Q: What does r2SCAN+rVV10 give for Rb3Ac2BiSe6 in C2/m?
A: The field gradient Vzz (Bi) is -5.56 ×10²¹ V/m², the field gradient's asymmetry (Bi) is 0.04, the quadrupole coupling size (Bi) is 56.7 MHz, the highest NQR line (Bi) is 9.45 MHz, the field gradient Vzz (Ac) is 11.8 ×10²¹ V/m² and the field gradient's asymmetry (Ac) is 0.01.

Task: estimate the r²SCAN result for Li4PtRhO6 in C2.
Answer: mean Bader charge (Li) 0.91 e, mean Bader charge (Pt) 1.56 e, mean Bader charge (Rh) 1.55 e and mean Bader charge (O) -1.12 e

Q: What does r2SCAN+rVV10 give for orthorhombic VBaTe3 in No. 36?
A: The states at Fermi level with spin-orbit coupling is 0.36 per eV per atom.

Q: What does r²SCAN give for tetragonal UMg3N4 in No. 139?
A: The field gradient Vzz (U) is 26.0 ×10²¹ V/m² and the field gradient's asymmetry (U) is 0.00.

Q: What does r²SCAN give for tetragonal Ga2Cu2Hf in No. 139?
A: The interband ε2 (3 eV) is 11 and the interband ε2 (5 eV) is 11.

Task: estimate the r²SCAN result for tetragonal ordered Ba0.8Ca0.2ZrO3 in No. 123.
Answer: distance to the next valence band 0.00 eV

Q: What does r²SCAN give for orthorhombic In4Au2Nd in No. 62?
A: The resistivity times mean free path along worst axis is 48.3 ×10⁻¹⁶ Ω m².

Task: estimate the r²SCAN result for monoclinic CoMg2Y2 in No. 15.
Answer: plasma frequency 2.19 eV, rms Fermi velocity 2.58 ×10⁵ m/s, resistivity times mean free path 28.2 ×10⁻¹⁶ Ω m², lowest plasma frequency 1.90 eV, highest plasma frequency 2.48 eV and resistivity times mean free path along best axis 22.2 ×10⁻¹⁶ Ω m²

Q: What does r2SCAN+rVV10 give for Na2Tl2P2S6 in C2/m?
A: The theoretical least direct gap with spin-orbit coupling is 2.18 eV.

Task: estimate the r2SCAN+U result for triclinic BaFeB2O6 in No. 2.
Answer: volume 12.2 Å³ per atom

Task: estimate the r²SCAN result for tetragonal Ni7TiSb2As2 in No. 139.
Answer: energy of formation -0.28 eV per atom

Task: estimate the r²SCAN result for CaMgPt2Al2 in P-3m1.
Answer: interband ε2 (0.5 eV) 53, interband ε2 (0.75 eV) 38, interband ε2 (1 eV) 20, interband ε2 (1.25 eV) 13, interband ε2 (1.5 eV) 9.9 and interband ε2 (2 eV) 13

Q: What does r2SCAN+rVV10 give for monoclinic Pu2UNa2S6 in No. 12?
A: The sizes of spin moments (with spin-orbit coupling, U) is 1.82 μB, the sizes of spin moments (with spin-orbit coupling, Pu) is 4.53 μB and the net spin moment (with spin-orbit coupling) is 11.60 μB per formula unit.

Task: estimate the r²SCAN result for hexagonal zirconium in No. 194.
Answer: width of hyperbolic range 0.00 eV and mean interband ε2 from 800 to 2500 nm 48

Q: What does r²SCAN give for RhPd4Au in C2/m?
A: The site moments (Rh) is 1.24 μB and the site moments (Au) is 0.08 μB.

Q: What does r²SCAN give for trigonal ZrBaTeO6 in No. 163?
A: The mean Bader basin volume (Ba) is 26.2 Å³, the mean Bader basin volume (Zr) is 10.4 Å³, the mean Bader basin volume (Te) is 8.6 Å³ and the mean Bader basin volume (O) is 16.7 Å³.